DFT results

At the r²SCAN+rVV10 level, initially bare GaN(10-10), after adsorbing 18.3 F per nm² (0.99 nm² cell) (remark: a rebuilt layer, which a real surface needn't reach; from a provisional projection) shows a back-bond strength as mean ICOHP before modification, Ga–N bonds that stay intact at surface Ga bonding to 1 added F of -5.91 eV and an average Ga-N back-bond ICOHP after surface modification (unbroken bonds, surface Ga with 1 added F) of -6.13 eV.

At the r²SCAN+rVV10 level, a rearranged form of amorphous Si3N4 with F and NH, after replacing 2.6 N per nm² by 3 F each (1.16 nm² cell) (remark: a rebuilt layer, which a real surface needn't reach; from a provisional projection; one patch of a glass that a learned potential made) shows a mean pre-modification ICOHP of the unbroken back bonds to N for a lifted surface Si atom that binds 3 added F of -7.75 eV and a mean post-modification ICOHP of the unbroken back bonds to nitrogen for a lifted surface silicon atom bonded to 3 of the added fluorine atoms of -8.53 eV.

According to r²SCAN+rVV10, initially bare AlN(10-10), after adsorbing 4.3 HBr per nm² (0.93 nm² cell) (remark: from a provisional projection) has a back-bond strength as mean ICOHP before modification, Al–N bonds that stay intact at surface Al bonding to 1 added Br of -6.41 eV and an average Al-N back-bond ICOHP after surface modification (unbroken bonds, surface Al with 1 added Br) of -5.39 eV.

At the r²SCAN+rVV10 level, initially bare TiN(100), after replacing 5.6 N per nm² by 3 F each (0.71 nm² slab cell) (remark: a rebuilt layer, which a real surface needn't reach; from a provisional projection) shows a back-bond strength as mean ICOHP before modification, Ti–N bonds that stay intact at surface Ti bonding to 1 added F of -3.11 eV and an average Ti-N back-bond ICOHP after surface modification (unbroken bonds, surface Ti with 1 added F) of -3.42 eV.